Simulation summary

compound	symmetry	case	functional	calculated lowest direct band-gap energy E_dir [eV]	experiment
Cu2O	Pn-3m	-1.5% uniaxial strain along [111]	PBEsol	0.518	unstrained Cu2O (Pn-3m): band gap 2.17 eV (0 K)